DFT results

the reaction Ru(EtCp)2(g) + 28 H2O(g) → Ru(s) + 14 CO2(g) + 37 H2(g) by optB88-vdW//rev-vdW-DF2 (remark: this method missed its lab check, putting depositions too far uphill) → ΔE_elec of reaction 12.09 eV, ΔG at 200 °C with each gas at 1 bar -5.69 eV, ΔG at 300 °C with each gas at 1 bar -8.03 eV, ΔG at 400 °C with each gas at 1 bar -10.47 eV
reaction Mo((CH3)3CN)2(N(CH3)2)2(g) → Mo(s) + (CH3)3CNH2(g) + CH3C(CH2)CH3(g) + 2 CH3NCH2(g) + 1/2 H2(g) + 1/2 N2(g) by r2SCAN+rVV10//rev-vdW-DF2 (remark: this method missed its lab check, putting depositions too far uphill) → ΔE_elec of reaction 2.61 eV, ΔG at 200 °C with each gas at 1 bar -0.66 eV, ΔG at 300 °C with each gas at 1 bar -1.27 eV, ΔG at 400 °C with each gas at 1 bar -1.88 eV